Crystal & System & Method & Remark & Core-level O 1s binding energy (from the vacuum level of the adsorbate-free surface, calibrated to one measured line) [eV] & Core-level O 1s binding-energy shift (relative to the substrate's own line) [eV] \\
\hline
a-HfO2 (6.7 OH/nm²) & O atom (in C4H10O3P; bonded to P, and to Hf of the surface) of reacted BuPO3H2 (split into C4H10O3P (on Hf) and H (on O)), coverage 0.42 per nm² & HSE06 ΔSCF on r2SCAN+rVV10 geometries & its lab check passed, but had no case like this; one small patch, and a learned potential made the glass; other products may be lower & 535.74 & 1.39 \\
α-cristobalite SiO2(101) surface with 4.9 single silanol groups per nm² & surface O atom (bonded to Si, and to V of the adsorbate; 0.4 Å below the adsorbate-free surface's top heavy atom) beside the adsorbed product of the step O-VCl3* + H2O + H2O → O-VCl2(OH)* + HCl + H2O (earlier: VCl4 binds at O-H and loses Cl as HCl), coverage 0.61 per nm² & HSE06 ΔSCF on r2SCAN+rVV10 geometries & its lab check passed, but had no case like this; the product may have lower forms & 537.74 & -0.21 \\